First-principles data

PbMgSe2 in P3m1, No. 156, at 2 GPa by PBE → CBM effective mass 0.41 m0
ZrNb2CN2 in P3m1 by PET-OMAD-S (machine-learned potential) → c44 171.6 GPa, νH 0.287, longitudinal acoustic velocity (polycrystalline average) 7.478 km/s, transverse elastic wave velocity in the polycrystal 4.085 km/s, elastic Debye temperature θD 607.2 K
Co2Au3In3 in P3m1, No. 156, -3% uniaxial strain along [0001] by rVV10 → density of states within about 0.2 eV of the Fermi energy 0.611 states/eV per atom, spin polarization near the Fermi level -33.11 %, largest local spin magnetic moment μ_spin 1.798 μB, axial stress under uniaxial loading (tensile positive) -0.949 GPa
Tb2Gd3Hg3 in P63/mcm by PBE+U → formation enthalpy -0.3 eV per atom
2H-AgGaO2, -3.6% biaxial strain in the (0001) plane by PBE → lowest ω_opt(Γ) (< 0 if imaginary) 32.20 cm^-1
WTaSiN in Pmm2, No. 25 by PBE → cell volume per atom 13 A^3/atom
In5GaAs6 in Cm, No. 8, +3.6% biaxial strain in the (001) plane by HSE06 (remark: doubtful: the step to a band edge, which was taken from another method's bands, may not hold here) → computed minimum vertical band gap 0.261 eV
CdHgSe2 in P3m1, No. 156, -1.5% uniaxial strain along [1-100] by PBE → lowest ω_opt(Γ) (< 0 if imaginary) 26.57 cm^-1
MoGeSi in I4mm, No. 107, -1.5% uniaxial strain along [001] by PBEsol → strain energy Es 4.210 meV atom⁻¹, axial stress under uniaxial loading (tensile positive) -6.424 GPa
InGaAsSb in R3m, No. 160, -1.5% biaxial strain in the (0001) plane by PET-OMAD-S (machine-learned potential) → strain energy Es 3.336 meV atom⁻¹, half-trace of the in-plane stress tensor (compression negative) -1.271 GPa
Ti4Si3Ge in Cmmm by PBEsol → density of states within about 0.4 eV of the Fermi energy 0.633 states/eV per atom
CoSe in P63/mmc, -3.6% uniaxial strain along [0001] by r²SCAN (remark: doubtful) → ⟨vF⟩ 3.014 10⁵ m/s